amorphous Si3N4 with 4.3 F and 4.3 NH per nm², etch step (*N)2(*NH)SiF + HF(g) + H2O(g) → (*N)(*NH)SiF2 + *NH + H2O(g) (HF breaking the Si-N back bond (to *N), with H2O as the proton's relay), at the Si that starts bonded to F at 1.59, N at 1.69, N at 1.80 and N at 1.84 Å, whose 1.80 Å bond breaks, 1.16 nm² cell
functional: rev-vdW-DF2//r2SCAN+rVV10
remark: not checked against measurements; a better way to the gas may need less; a ligand bridges two atoms, which the equation doesn't show; its edge-sharing tetrahedra may be unusually reactive; one patch of a glass that a learned potential made; one site of one small amorphous model; the surface is metastable, as it has a lower form
desorption energy of the gaseous product: 0.49 eV